formula; system; method; remark; result
amorphous In-Zn-O with In:Zn = 2:1; In atom (bonded to 6 O at 2.09 to 2.42 Å), defect-free quenched configuration #3; HSE06 on r²SCAN geometries; "such values missed their lab check, which had only other elements; a learned potential made the glass"; quadrupole coupling C_Q of ¹¹⁵In -216 MHz
amorphous In-Ga-O with In:Ga = 2:1; In atom (bonded to 6 O at 2.09 to 2.27 Å), defect-free quenched configuration #4; DFT (r2SCAN); "such values missed their lab check, which had only other elements; a learned potential made the glass"; "quadrupole coupling C_Q of ¹¹⁵In 215 MHz; field-gradient asymmetry η 0.87"